DFT results

formula & space group & theory & result \\
\hline
MgAl$_2$Si$_6$O$_{16}$ & P1, #1 & r2SCAN & stiffness matrix element C$_{11}$ 112 GPa; stiffness matrix element C$_{12}$ 26.3 GPa; stiffness matrix element C$_{13}$ 30.4 GPa; stiffness matrix element C$_{22}$ 93.8 GPa; stiffness matrix element C$_{23}$ 16.7 GPa; stiffness matrix element C$_{33}$ 66.8 GPa \\
ZrAs$_2$Se & P4mm, #99 & r2SCAN+rVV10 & D(E$_F$) 0.16 per eV per atom \\